* orthorhombic Hg3CdSe2Te2 in Pmm2, orthorhombic: PET-OMat-S (machine-learned potential) modulus of rigidity (Hill average) 13.73 GPa, Young's modulus (Voigt–Reuss–Hill average) 36.62 GPa, polycrystalline Poisson's ratio ν (Hill average) 0.333, polycrystalline longitudinal elastic wave velocity v_l 2.810 km s⁻¹, aggregate shear-wave velocity V_S 1.405 km s⁻¹, Debye characteristic temperature from elastic data 145.4 K
* rhombohedral ordered In0.8Al0.2As in R3m, rhombohedral: PBEsol modulus of rigidity (Hill average) 28.25 GPa, Young's modulus (Voigt–Reuss–Hill average) 72.95 GPa, C11 101.2 GPa, C12 39.62 GPa, C13 33.11 GPa, C33 109.5 GPa